We ran DFT-PBEsol on As2MgSb2Sr4Zn (space group #8) and found that its hole mass (harmonic mean over directions) is 0.273 m_e and its energy of mixing from Sr4MgZnSb4 and Sr4MgZnAs4 in the Cm structure is -0.716 meV/atom.
We ran DFT (LDA) on Ba2CaS3 (space group #71) and found that its hole mass (harmonic mean over directions) is 0.522 m_e.
We ran BLYP on Nb2SnO6 (space group C2/m) (remark: doubtful) and found that its hole mass (harmonic mean over directions) is 2.117 m_e.
We ran DFT (LDA) on PbSnSSe (space group P21/m) (remark: doubtful) and found that its hole mass (harmonic mean over directions) is 0.119 m_e.
We ran HLE17 on C2CsPtRb (space group #156) (remark: doubtful) and found that its hole mass (harmonic mean over directions) is 0.646 m_e.
When Ba2BiLi2Sb (space group #187) is calculated with DFT-r2SCAN, the hole mass (harmonic mean over directions) is 0.254 m_e.
When CdHg2Te5Zn2 (space group #5) is calculated with AM05, the hole mass (harmonic mean over directions) is 0.097 m_e.
We ran DFT-r2SCAN on As4Mg2SiSn (space group #82) and found that its hole mass (harmonic mean over directions) is 0.298 m_e, its shear modulus (Hill average) is 28.63 GPa, its Young's modulus (Hill average) is 74.02 GPa, its energy of mixing from MgSiAs2 and MgSnAs2 in the I-42d structure is 3.165 meV/atom, its Poisson's ratio (Hill average) is 0.293 and its longitudinal speed of sound in a polycrystal is 4.919 km/s.
When Ag2CdSiS2Se2 (space group Fmm2) is calculated with DFT-PBEsol, the hole mass (harmonic mean over directions) is 0.631 m_e, the shear modulus (Hill average) is 16.78 GPa, the Young's modulus (Hill average) is 46.23 GPa, the Poisson's ratio (Hill average) is 0.378 and the longitudinal speed of sound in a polycrystal is 4.059 km/s.
When C16N8H48BrCl3 (space group P1) is calculated with DFT (LDA) (remark: doubtful), the hole mass (harmonic mean over directions) is 4.462 m_e.
When Ba3S2Se2Sr3Te2 (space group #10) is calculated with LDA (VWN), the hole mass (harmonic mean over directions) is 0.425 m_e.
When silver metaniobate (space group #14) is calculated with SG4 (remark: doubtful), the hole mass (harmonic mean over directions) is 2.108 m_e.